First-principles data

Within r2SCAN molecular dynamics, the recoil ejection of HfCl4 from the surface of a-HfO2, initially bare, with O swapped for 2 Cl at 5.0 nm⁻² (single trajectory, E_recoil = 2.581 eV, HfCl4 with its bridging ligands kicked collectively along the outward normal, 1 Hf–O + 1 Hf–Cl + 1 Cl–Hf bonds to the surface, Hf depth 1.94 Å below the top atom, cell area 1.19 nm², 0 K) (remark: may be off, as the trajectory didn't conserve energy well; a learned potential made the glass) is found to have a Δz of HfCl4 at 44.04 fs of 0.51 Å, a Δz of HfCl4 at 104.04 fs of 1.02 Å, a Δz of HfCl4 at 170.04 fs of 1.51 Å, a Δz of HfCl4 at 254.04 fs of 2.01 Å, a Δz of HfCl4 at 353.03 fs of 2.51 Å and a Δz of HfCl4 at 458.03 fs of 3.00 Å.